Calculated properties

a-InGaZnO₄ at a low density of 5.53 g/cm³, Ga atom (bonded to 4 O; 3.72 Å from the defect) at interstitial H (charge -1; as a hydroxyl; nearest metals Ga at 2.4 Å, Zn at 2.5 Å, Zn at 2.5 Å, Zn at 2.9 Å and Ga at 3.1 Å) | LAK on r2SCAN geometries (remark: such values missed their lab check; a learned potential made the glass; it may ionize in a larger cell; metals trap two of the electrons, and in HSE06 such forms are almost never as stable as charge +1; includes a lasting rearrangement of the glass) | nuclear quadrupole coupling constant C_Q of ⁷¹Ga 15.7 MHz